DFT results

compound & symmetry & functional & result \\
\hline
Nd3CuO & Cmcm & r2SCAN meta-GGA & crystallographic density D_x 7.47 g cm⁻³; E_hull (compound itself excluded from the hull) 21 meV atom⁻¹; DOS at the Fermi level 0.72 per eV per atom \\
Y3ZnN & Pnma & r2SCAN meta-GGA & crystallographic density D_x 5.41 g cm⁻³; E_hull (compound itself excluded from the hull) -30 meV atom⁻¹; cohesive energy 4.70 eV per atom; DOS at the Fermi level 0.10 per eV per atom \\